Calculated properties

compound  symmetry  theory  B0 [GPa]  observed
GaAlN2  #26  DFT-r2SCAN  204  -
Sc3RuC4  #71  DFT-r2SCAN  193  -
Ge3Te4  #166  r2SCAN+rVV10  38  -
P4S10 (phosphorus pentasulfide)  #2  r2SCAN+D4  9  -
Pt2SnSb3  Pm  DFT-r2SCAN  110  -
MgSnN2  Pna21  DFT-r2SCAN  133  -
Ni2PtGa  #123  DFT-r2SCAN  212  -
Cu2Al2Te3S  C2  DFT-r2SCAN  62  -
Si2Se  Cmcm  r2SCAN+rVV10  40  -
LiCuIn2Se4  #82  DFT-r2SCAN  46  -
CsCl-type HfCo  -  DFT-r2SCAN  151  -
Fe7Al12  P-1  DFT-PBEsol  137  -
Cd4Te2SeS  I-42m  DFT-r2SCAN  47  -
Ca2SiS4  Pnma  DFT-r2SCAN  46  -
BaSe2O5 (barium diselenite)  #14  DFT-r2SCAN  39  -
V3MoO6  #146  r2SCAN+U  216  -
3C-silicon carbide  -  DFT-r2SCAN  227  bulk modulus = 211 GPa (B3, derived from elastic constants)
SrZrN2  R-3m  DFT-r2SCAN  162  -
NdCdIn2  #123  DFT-r2SCAN  61  -
Zr3S  Cmcm  DFT-r2SCAN  123  -
Er4CuS3  #65  DFT-r2SCAN  89  -
delafossite silver ferrite  #166  r2SCAN+U  149  -
Sc6Ga2O  #225  DFT-r2SCAN  86  -
CeFeCo  #74  DFT-r2SCAN  98  -